Crystal, Space group, Case, Theory, Mean of the two principal surface stresses (tension positive) [N/m]
B35 iron monogermanide, -, "(0001) facet, half a layer of Ge termination above Fe3Ge", r2SCAN, 2.2
Ba2InIrO6, "Fm-3m, no. 225", "(110) facet, 2 O termination above Ba2InIrO2", r2SCAN, -0.3
NdIrSi, "P2_13, no. 198", "(100) facet, Ir termination above Nd", r2SCAN, 0.7
A-type Y2O3, P-3m1, "(0001) surface, ending in O over Y", r2SCAN, 4.3